Simulation summary

With mBEEF, we obtain for Cu$_2$HgTiS$_4$ (I-42m, tetragonal) a volume per atom of 20.4 A^3/atom.
With SevenNet-0 (machine-learned potential), we obtain for BaScB$_2$O$_6$ (R-3, rhombohedral) a minimum optical phonon frequency ω$_{min}$ at the Γ point (imaginary modes negative) of 61.34 cm-1.
Calculations on Zr$_2$N$_2$O (C2/m, monoclinic) with PBEsol0 yield a theoretical bandgap of 4.04 eV.
Calculations on Sn2PbSi5 (Cm) with r²SCAN yield a volume per atom of 25.7 A^3/atom.
With SOGGA, we obtain for Sn2Ge5C (Cmm2) (+0.8% biaxial strain in the (100) plane) an electronic density of states near the Fermi level (within about 0.2 eV) of 0.170 states/eV per atom, an energy relative to the unstrained structure of 1.137 meV atom⁻¹ and an avg. in-plane stress (+ = tension) of 0.946 GPa.
Calculations on full-Heusler Co$_2$MnGa (+4.5% uniaxial strain along [111], other dimensions held) with PET-OMat-S (machine-learned potential) yield a minimum optical phonon frequency ω$_{min}$ at the Γ point (imaginary modes negative) of 188.0 cm-1.
With PET-OMAD-S (machine-learned potential), we obtain for Mg$_3$MoP$_4$ (Pmn2$_1$, orthorhombic) (-1% uniaxial strain along [100]) an energy relative to the unstrained structure of 0.186 meV atom⁻¹ and a longitudinal stress in uniaxial tension (+) or compression (−) of -0.240 GPa.
Calculations on ZrAl3-type Pd3In (I4/mmm) (-1% biaxial strain in the (100) plane) with r²SCAN yield an energy relative to the unstrained structure of 2.039 meV atom⁻¹ and an avg. in-plane stress (+ = tension) of -2.073 GPa.
Calculations on YSc$_3$Pd$_4$ (P4/mmm, tetragonal) with PBEsol yield an electron-phonon resistivity at 300 K of 14.8 μΩ cm.
With HISS+SOC, we obtain for BeLiVO$_4$ (I-4, tetragonal) a theoretical bandgap of 6.05 eV.
With HSE06, we obtain for MgCdGe$_2$P$_4$ (I-4, tetragonal) (on the lattice of MgCdSi2P4) a theoretical minimum direct band gap of 1.989 eV.
Calculations on Cd3Hg2ZnS6 (P3m1) with PBEsol yield a bulk modulus B$_0$ of 62 GPa.
Calculations on Li$_2$SiS$_3$ (Cmc2$_1$, orthorhombic) (at 6 GPa) with PET-OMAD-S+D3(BJ) (machine-learned potential) yield a volume per atom of 16.5 A^3/atom.
With LDA, we obtain for Rb2CrH5 (P4/mmm) (remark: not the ground state; doubtful: it includes the strain energy of another functional's geometry) a formation energy from the elements of -0.14 eV per atom.
Calculations on AgHf2Ti (P4/mmm) with HISS yield a theoretical bandgap of 0.00 eV.
With rVV10, we obtain for Mo$_3$S$_4$SeTe (Cm, monoclinic) a volume per atom of 20.4 A^3/atom.
Calculations on PtPd$_2$In (P4/mmm, tetragonal) with LDA yield a c$_{13}$ of 188.1 GPa, a c$_{33}$ of 254.5 GPa, a c$_{44}$ of 94.18 GPa, a ν$_{VRH}$ of 0.366, a polycrystalline longitudinal elastic wave velocity v$_l$ of 4.534 km/s and a transverse wave speed c$_T$ in a polycrystalline solid of 2.082 km/s.
Calculations on AgGaSTe (I2$_1$2$_1$2$_1$, orthorhombic) with r²SCAN yield a CBM effective mass of 0.13 m_e.
With SevenNet-l3i5 (machine-learned potential), we obtain for Ba$_2$PdPtTe$_2$ (Pc, monoclinic) a bulk modulus B$_0$ of 60 GPa.
Calculations on BaSn$_2$O$_3$ (Imma, orthorhombic) with HSE06 yield a theoretical minimum direct band gap of 1.489 eV.
With r²SCAN, we obtain for Ba$_2$MnZn$_2$As$_2$O$_2$ (I4/mmm, tetragonal) (-1% biaxial strain in the (001) plane) a relative change in the (001) interplanar spacing of 0.978 %.
With HSE06, we obtain for NiZrO$_3$ (R-3, rhombohedral) (+1.5% biaxial strain in the (10-10) plane) a theoretical bandgap of 4.72 eV.
Calculations on Li$_2$Ge (Cmcm, orthorhombic) with OFR2 yield an electronic density of states near the Fermi level (within about 0.2 eV) of 0.213 states/eV per atom.
With WC, we obtain for δ-AuSn an electronic density of states near the Fermi level (within about 0.2 eV) of 0.329 states/eV per atom and an avg. Fermi velocity v$_F$ of 11.42 10⁵ m/s.